Cu₃La₂Si₃ (Amm2) by DFT (r2SCAN) -> density of states at the Fermi level 0.35 per eV per atom
Ga₆Ta₅V₅ (Pm) by DFT (r2SCAN) -> density of states at the Fermi level 0.70 per eV per atom
As₂Pd₃Rh (Ibam) by DFT (r2SCAN) -> density of states at the Fermi level 0.41 per eV per atom
FeRu₆Ta₅ (Immm) by DFT (r2SCAN) -> density of states at the Fermi level 0.44 per eV per atom
Sc2Pt4GaSi (Amm2) by DFT (r2SCAN) -> density of states at the Fermi level 0.26 per eV per atom
AsC₂S₃Sc₆ (C2/m) by DFT (r2SCAN) -> density of states at the Fermi level 0.19 per eV per atom
As₇Dy₂Ni₁₂ (P6̄) by DFT (r2SCAN) -> density of states at the Fermi level 0.51 per eV per atom
La₄Pd₃Zn (Pmm2) by DFT (r2SCAN) -> density of states at the Fermi level 0.78 per eV per atom
Au₆Pd₃Ti₂ (C2/m) by DFT (r2SCAN) -> density of states at the Fermi level 0.44 per eV per atom
Ba₃InZn₂ (P4/mmm) by DFT (r2SCAN) -> density of states at the Fermi level 0.68 per eV per atom
Ga₂PdV (P4/mmm) by DFT (r2SCAN) -> density of states at the Fermi level 0.35 per eV per atom
Bi₂CNb₂ (R3̄m) by r2SCAN+rVV10 -> density of states at the Fermi level 0.47 per eV per atom